AuCrF7 (P21)
functional: r2SCAN+U+rVV10
crystal density: 5.18 g/cm^3
energy above the convex hull of competing phases: 40 meV per atom

monoclinic Fe2 Ge1 O5 (P2/m), double counting: following, kelvin: 600
functional: PBEsol+DMFT at 600 K, paramagnetic
DMFT gap in the paramagnetic phase: 1.7 eV
DMFT long-time local moment along one axis in the paramagnetic state, maximum over sites: 4.74 μ_B
max. local √⟨m_z²⟩ (DMFT): 4.76 μ_B

Mn4Co3Ni (P4/mmm)
functional: DFT (r2SCAN)
crystal density: 7.78 g/cm^3
energy above the convex hull of competing phases: 115 meV per atom
cohesive energy per atom: 4.08 eV/atom
total DOS at the Fermi energy: 0.44 per eV per atom

trigonal Hf1 Mn1 Zn2 (P$\bar{3}$m1)
functional: DFT (r2SCAN)
magnetic moment per atom: 0.00 Bohr magnetons per atom

monoclinic Ir2 O7 V1 (P2$_{1}$/c)
functional: r2SCAN+rVV10
remark: the magnetic order is undecided
largest local moment: 0.56 μ_B
net magnetization: 0.00 T
abs(P(E$_{F}$)): 0.00 %
E(lowest non-FM order) − E(FM): -3 meV per magnetic atom

monoclinic Mn3 O4 Sr1 (Cc), (310) facet
functional: r2SCAN+U
remark: perhaps lowered by a distortion
γ$_{surf}$: 0.84 J/m2

hexagonal Al1 Hf1 Mg1 (P$\bar{6}$)
functional: DFT (r2SCAN)
crystal density: 6.40 g/cm^3
energy above the convex hull of competing phases: 45 meV per atom
cohesive energy per atom: 4.16 eV/atom
total DOS at the Fermi energy: 0.42 per eV per atom

MgMnCo3Ge (P63mc), (10-12) surface
functional: r2SCAN+rVV10
γ$_{surf}$: 2.00 J/m2

monoclinic Ca1 Mn4 N4 Ni1 (P2$_{1}$/m)
functional: DFT (r2SCAN)
crystal density: 5.30 g/cm^3
energy above the convex hull of competing phases: 139 meV per atom
cohesive energy per atom: 4.42 eV/atom
total DOS at the Fermi energy: 0.40 per eV per atom

tetragonal Ge2 In1 Li1 P4 (I$\bar{4}$)
functional: hybrid DFT (HSE06)
V/N: 21.4 Å3/atom

Ba12Lu5Bi9O42 (I4/m)
functional: r2SCANh
theoretical E$_{g}$^dir: 0.86 eV
crystal density: 7.96 g/cm^3
energy above the convex hull of competing phases: 38 meV per atom

Ra2BaIrO6 (I4/m)
functional: DFT (r2SCAN)
remark: the magnetic order is undecided
magnetic moment per atom: 0.06 Bohr magnetons per atom

monoclinic La2 Mg1 Ni1 O5 (C2/c)
functional: r2SCAN+U
theoretical energy gap: 2.69 eV

CaB2TeO6 (Pna21)
functional: DFT (r2SCAN)
crystal density: 3.85 g/cm^3
energy above the convex hull of competing phases: 48 meV per atom
cohesive energy per atom: 5.71 eV/atom

orthorhombic Br2 Co1 (Pna2$_{1}$), (121) facet
functional: r2SCAN+rVV10
remark: may be polar
γ$_{surf}$: 0.45 J/m2

trigonal Al9 Ca4 Mn3 Y2 (P$\bar{3}$m1), (02$\bar{2}$1) facet
functional: DFT (r2SCAN)
γ$_{surf}$: 1.17 J/m2

monoclinic Cs3 I6 Sc1 (P2$_{1}$/c), spin-paired calculation
functional: r2SCAN+U+rVV10
ΔH$_{f}$: -1.64 eV/atom

trigonal Fe1 S6 Sc2 Ta1 (P312)
functional: r2SCAN+rVV10
theoretical energy gap: 0.00 eV

K2CoO3 (P21/m)
functional: DFT (r2SCAN)
ΔH$_{f}$: -1.48 eV/atom

monoclinic Cu3 Mo1 O6 (P2$_{1}$/c)
functional: DFT (r2SCAN)
theoretical E$_{g}$^dir: 0.98 eV

orthorhombic H3 Pr1 (Pmmn)
functional: DFT (r2SCAN)
modulus of elasticity in shear: 32.3 GPa
elastic modulus: 84.9 GPa

CaMo2O4 (Fd-3m)
functional: r2SCAN+U
spin-spiral stabilization energy relative to the most stable collinear configuration: 0.0 meV per magnetic atom
deviation from collinearity of the nearest mutually rotated spins in the spin spiral: 0.00 °
magnitude of the spin-spiral wave vector q: 0 ° per nm

GeS3 (P212121)
functional: DFT (r2SCAN)
theoretical energy gap: 1.94 eV
lab value: GeS3 (amorphous): optical gap 2.73 eV

orthorhombic Cr1 Ta1 Ti1 (Cmcm)
functional: DFT (r2SCAN)
largest local moment: 1.83 μ_B
net magnetization: 0.01 T
abs(P(E$_{F}$)): 33 %
E(lowest non-FM order) − E(FM): -56 meV per magnetic atom